| formula | symmetry | theory | result |
|---|---|---|---|
| Pb2Bi | P-3m1 | optB86b-vdW | ΔHf 0.04 eV atom⁻¹ |
| Ca2Ir2In | Immm | PBEsol | ρ 8.95 g/cm^3; formation energy with respect to competing phases 47 meV atom⁻¹; density of states at the Fermi level 0.40 per eV per atom |